Simulation summary

crystal & space group & functional & lowest optical phonon at the zone centre (negative if imaginary) [cm⁻¹] \\
\hline
Ca$_{2}$In$_{3}$GaTe$_{8}$ & Pm & HSEsol & 28.33 \\
In$_{3}$BAl$_{2}$Sb$_{6}$ & Pmm2 & PBEsol & 33.86 \\